Simulation summary

[one-shot HSE06 on r2SCAN+rVV10 orbitals and geometries] free-standing α-Al₂O₃(0001) slab (corundum, R3̄c) with 5 cation layers, Miller indices referred to a 4.8 × 4.8 × 13.0 Å cell, clean surface (remark: not checked against measurements; the k-mesh can miss a band edge): ionisation potential averaged over the two faces = 7.45 eV, E_vac − E_CBM averaged over both faces = 1.23 eV, calculated band-gap energy (counting any surface states) = 6.21 eV
[one-shot HSE06 on r2SCAN+rVV10 orbitals and geometries] slab model of the monoclinic HfO₂ (110) surface (P21/c, free-standing, 8 cation layers), NH-for-O exchange at a coverage of 1 per 38 Å² on each surface (remark: not checked against measurements; sensitive to the arrangement of H; the k-mesh can miss a band edge): ionisation potential averaged over the two faces = 6.13 eV, E_vac − E_CBM averaged over both faces = 1.25 eV, calculated band-gap energy (counting any surface states) = 4.88 eV
[one-shot HSE06 on r2SCAN+rVV10 orbitals and geometries] free-standing (111) slab of polar orthorhombic (Pca21) ZrO₂ with 2 cation layers, polarized along c, with F⁻ adsorbates on the positive surface and fluorine substituted for oxygen on the negative, each at a coverage of 1 per 46 Å² (remark: not checked against measurements; the k-mesh can miss a band edge): ionization energy (IE) of the surface toward which the polarization points = 8.33 eV, VBM depth below the vacuum level of the negative polar face = 7.76 eV, EA (positive polar face) = 2.89 eV, electron affinity χ of the negatively poled surface = 2.32 eV, calculated band-gap energy (counting any surface states) = 5.44 eV
[one-shot HSE06 on r2SCAN+rVV10 orbitals and geometries] free-standing (101) slab of polar orthorhombic (Pca21) Hf₀.₅Zr₀.₅O₂ with 8 cation layers, [001] polar axis, layer-by-layer Hf/Zr ordering, biaxial strain ε = +1.5%, adsorbate-free (remark: not checked against measurements; it may have no barrier to the lower form; only metastable; the k-mesh can miss a band edge): ionization energy (IE) of the surface toward which the polarization points = 5.80 eV, VBM depth below the vacuum level of the negative polar face = 7.44 eV, EA (positive polar face) = 1.43 eV, electron affinity χ of the negatively poled surface = 3.07 eV, calculated band-gap energy (counting any surface states) = 4.37 eV